monoclinic Sr8Ag2P in C2/m / r2SCAN+rVV10 / net moment: 0.08 μB per atom
tetragonal MnRhPtAl in I-4m2 / r²SCAN / net moment: 0.00 μB per atom
cubic Mn2TaAl in Fm-3m / r²SCAN / net moment: 1.15 μB per atom
trigonal Rb3Cu2PdCl9 in P-3m1 / r2SCAN+U / net moment: 0.00 μB per atom
orthorhombic Y2GaGe in Amm2 / r²SCAN / net moment: 0.00 μB per atom
trigonal CsCaUI6 in P-31c / r2SCAN+U / net moment: 0.33 μB per atom
tetragonal Fr2NiBr5 in I4mm / r2SCAN+U+rVV10 / net moment: 0.12 μB per atom
orthorhombic CuPtO2 in Pmmm / r2SCAN+U / net moment: 0.00 μB per atom